compound	space group	method	result
rhombohedral K3Au3Sb2	R-3m	DFT-HSE06	electronic permittivity 9.09; refractive index 3.01; birefringence 0.294; reflectance below the gap 0.252; electronic polarisability 41.0 Å³ per formula unit
monoclinic CaMg3Si4O12	C2	DFT-r2SCAN	electronic permittivity 2.78; ionic permittivity 4.56; refractive index 1.67; birefringence 0.025; reflectance below the gap 0.063; electronic polarisability 19.3 Å³ per formula unit
MgV3O8	Cm	DFT-HSE06	electronic permittivity 5.60; refractive index 2.37; birefringence 0.260; reflectance below the gap 0.165; electronic polarisability 19.8 Å³ per formula unit
monoclinic CsGaS3	P2_1/c	r²SCAN and r²SCAN+rVV10	electronic permittivity 3.90; ionic permittivity 3.54; refractive index 1.97; birefringence 0.214; reflectance below the gap 0.107; electronic polarisability 16.6 Å³ per formula unit
WTe2	R3m	r²SCAN and r²SCAN+rVV10	electronic permittivity 14.3; ionic permittivity 0.66; refractive index 3.78; birefringence 1.380; reflectance below the gap 0.338; electronic polarisability 15.1 Å³ per formula unit
monoclinic Sr2SiTe2Se2	P2_1/m	DFT-HSE06	electronic permittivity 5.97; refractive index 2.44; birefringence 0.092; reflectance below the gap 0.176; electronic polarisability 31.5 Å³ per formula unit
orthorhombic Ca6Co(CN2)2N3	P2_12_12	r²SCAN and PBEsol+U	electronic permittivity 5.36; ionic permittivity 8.72; refractive index 2.31; birefringence 0.225; reflectance below the gap 0.157; electronic polarisability 33.2 Å³ per formula unit
hexagonal Ca3GaN3	P6_3/m	DFT-r2SCAN	electronic permittivity 5.83; ionic permittivity 7.74; refractive index 2.41; birefringence 0.334; reflectance below the gap 0.172; electronic polarisability 16.5 Å³ per formula unit
trigonal SrNbVO6	P3	DFT-HSE06	electronic permittivity 4.03; refractive index 2.01; birefringence 0.404; reflectance below the gap 0.112; electronic polarisability 14.8 Å³ per formula unit
triclinic NaZn2(HPO4)(PO4)	P-1	DFT-r2SCAN	electronic permittivity 2.45; ionic permittivity 3.23; refractive index 1.56; birefringence 0.035; reflectance below the gap 0.048; electronic polarisability 13.9 Å³ per formula unit
monoclinic NiMn4O8	C2/m	DFT-HSE06	electronic permittivity 5.30; refractive index 2.30; birefringence 0.673; reflectance below the gap 0.156; electronic polarisability 20.5 Å³ per formula unit
ZnIrF6	P-31c	r²SCAN and HSE06	electronic permittivity 2.68; ionic permittivity 3.12; refractive index 1.64; birefringence 0.033; reflectance below the gap 0.058; electronic polarisability 8.40 Å³ per formula unit